Calculations on an F atom (bonded to 2 In of the surface) of reacted SiF4 (split into F3Si (on O) and F (on In)) on C-type (bixbyite) In2O3(111) without adsorbates (adsorption density 0.56 nm⁻²) with HSE06 ΔSCF on r2SCAN+rVV10 geometries (remark: its lab check passed, but had no case like this; other products may be lower) yield a binding energy Eb of the fluorine 1s level with respect to the vacuum level of the surface without adsorbates (calibrated to one measured line) of 688.56 eV.

With r2SCAN ΔSCF on r2SCAN+rVV10 geometries, we obtain for an Al atom (in C2H6AlO; bonded to O and C, and to 2 O of the surface) of the adsorbed product of the step O-AlMe2* + N2O → O-AlMe(OMe)* + N2 (earlier: AlMe3 monomer binds at O-H and loses Me as CH4) on α-cristobalite SiO2(101) surface with 4.9 single silanol groups per nm² (adsorption density 0.61 nm⁻²) (remark: not checked against measurements; the product may have lower forms) a XPS chemical shift of Al 2p3/2 with respect to Al bound to 3 C in gaseous trimethylaluminium of 0.21 eV, an initial-state contribution to the Al 2p3/2 core-level binding-energy shift relative to Al bonded to 3 C in gaseous AlMe3 of 0.77 eV and a final-state effect on the Al 2p3/2 core-level binding-energy shift relative to Al bonded to 3 C in gas-phase Al(CH3)3 of -0.56 eV.

Calculations on the reaction O-Ti(OiPr)3* → O-Ti(OH)(OiPr)2* + MeCH=CH2 (alkene elimination; following O-H* + Ti(OiPr)4 → O-Ti(OiPr)3* + iPrOH; the grafted Ti is bonded to one O and one OH of the surface) on OH-terminated anatase TiO2(001) with 4.7 terminal OH groups per nm² (A = 1.28 nm² per surface cell) with RPBE//r2SCAN+rVV10 (remark: not checked against measurements) yield a ΔE to the non-interacting products (reaction energy) of 0.23 eV, a reaction energy to the separated products at the best site found of 0.50 eV, a pre-desorption reaction energy (to adsorbed products) of 0.46 eV and a desorption energy E_des (gaseous product) of -0.23 eV.

Calculations on an extra W atom in methyl-doped organosilicate glass (SiCOH) at one CH3 to three Si (net charge 0, mean of per-cell minimum-energy sites) with r2SCAN meta-GGA (remark: not checked against measurements; the glass is a bond-switching model) yield a solution energy relative to bulk W of 5.20 eV and a solution energy referenced to the isolated W atom of -2.72 eV.